DFT results

According to LAK on r2SCAN geometries, a Zn atom (bonded to 4 O; 2.44 Å from the defect) at interstitial H (charge -1; as a hydroxyl; nearest metals Zn at 2.4 Å, In at 2.7 Å, Zn at 2.8 Å, In at 2.9 Å and In at 2.9 Å) in underdense amorphous InGaZnO4 of density 5.24 g/cm³ (remark: such values missed their lab check; a learned potential made the glass; it may ionize in a larger cell; metals trap two of the electrons, and in HSE06 such forms are almost never as stable as charge +1) has a QCC C_Q for Zn-67 of 24.8 MHz.